First-principles data

* orthorhombic Ag₂GeSTe₂ (Cmc2₁, #36): LDA formation energy from the elements -0.01 eV atom⁻¹
* cubic MgZrAuPd (F4̄3m, #216): WC formation energy from the elements -0.68 eV atom⁻¹